Calculated properties

DFT (PBEsol) predicts that Mg2Zn2STe3 (Pm, #6) has a d_min(Mg–first shell) of 2.492 angstrom and a distance from Mg to its farthest first-shell neighbor of 2.753 angstrom.
DFT (PBE) predicts that MgTiO3 (C2/m, #12) has a d_min(Mg–first shell) of 1.945 angstrom and a distance from Mg to its farthest first-shell neighbor of 1.995 angstrom.
DFT (PBEsol) gives MgSnO2 (P21/m, #11) a d_min(Mg–first shell) of 1.994 angstrom and a distance from Mg to its farthest first-shell neighbor of 2.020 angstrom.
DFT (PBEsol) predicts that thortveitite-type Mg2As2O7 (C2/m, #12) has a d_min(Mg–first shell) of 2.048 angstrom and a distance from Mg to its farthest first-shell neighbor of 2.166 angstrom.